First-principles data

a free-standing (100) film of 6 cation layers cut from polar orthorhombic (Pca21) Hf0.5Zr0.5O2, polar axis c, Hf and Zr in alternate planes, 1×2 cell, bare, doped with 1 Ba for Hf and 1 O vacancy per 51 Å² cell, dopants in the middle layers | r²SCAN on r²SCAN+rVV10 geometries (remark: not checked against measurements) | solution energy (taking up rock-salt BaO and giving off monoclinic HfO2): 1.546 eV per Ba
SiH3CH3 adsorbed on Si-terminated C54-TiSi2(111) precovered with 4.4 CH3CH(CH3)O per nm², 1.36 nm² cell | rev-vdW-DF2 (remark: this method missed its lab check on clean surfaces; the surface itself rearranges; the layer rearranges into a lower form than its reference; an adsorbed state may be short-lived; the search may have missed a lower arrangement of the layer; it binds differently on the clean surface) | change in adsorption energy from the clean surface (positive if weaker): 0.23 eV